Computed values

Crystal  Symmetry  Theory  Result
tetragonal BaSrHf2O6  P4/mmm  DFT-LDA  electron band mass 0.45 mₑ
monoclinic PtIr3GeSi3  Pm  GGA-PBE  volume 15 Å³ per atom